{"formula": "Ni5Ti", "sg": "#216", "xc": "LDA", "length of lattice vector a [Å]": 6.409}
{"formula": "Sn2Ag", "sg": "#225", "case": "neutral tin self-interstitial (Sn_{i}), periodic cell with 24 atoms", "xc": "PBE", "density of electronic states g(E) within roughly 0.4 eV on either side of the Fermi level [states/eV per atom]": 0.434}
{"formula": "silicon dicarbide", "sg": "#164", "case": "(11-20) surface, 5.8 Å thick film", "xc": "WC", "remark": "doubtful: it includes the strain energy of another functional's geometry", "γ_surf [J m⁻²]": 1.72}
{"formula": "TaCu2LaBa2O8", "sg": "#123", "case": "neutral barium-site vacancy (V_{Ba}), periodic cell with 28 atoms", "xc": "PBEsol", "mean outward NN displacement Δr around the defect [Å]": 0.049, "largest displacement of a host atom [Å]": 0.206}
{"formula": "Al2GaInN4", "sg": "#99", "xc": "PBE", "mean atomic volume [Å3/atom]": 10.7}
{"formula": "ordered MoS1.75Se0.25", "sg": "#156", "xc": "PBE+D3(BJ)", "incompressibility [GPa]": 61}
{"formula": "Ti2PbCaO6", "sg": "#99", "case": "aluminum at the lead position (Al_{Pb}), 1 of 4 replaced", "xc": "PBE", "remark": "doubtful: the moment doesn't fit the electron count, so bands are partly filled on this k-mesh", "calculated widest DOS gap near the Fermi level EF [eV]": 2.315, "calculated HOMO-LUMO gap [eV]": 0.000}
{"formula": "cubic niobium monocarbide", "case": "nitrogen at the carbon position (N_{C}), 12.5% N substitution", "xc": "PBEsol", "density of electronic states g(E) within roughly 0.4 eV on either side of the Fermi level [states/eV per atom]": 0.332}